First-principles data

TaIr$_{3}$Al$_{2}$ [P6$_{3}$/mmc, #194] by LDA (VWN) -> electronic density of states near the Fermi level (within about 0.4 eV) 0.416 states/eV per atom
BaSr2RuSb2O6 [P3m1] by r2SCAN meta-GGA -> electronic density of states near the Fermi level (within about 0.4 eV) 0.301 states/eV per atom
In$_{2}$BiS$_{4}$ [Imma, #74] by r2SCAN meta-GGA (remark: doubtful: the average over energy may be far from the value at the Fermi level itself, and can even change the other way) -> electronic density of states near the Fermi level (within about 0.4 eV) 0.255 states/eV per atom
AgGaSe$_{2}$ [Ama2, #40] by DFT (PBEsol) -> electronic density of states near the Fermi level (within about 0.4 eV) 0.168 states/eV per atom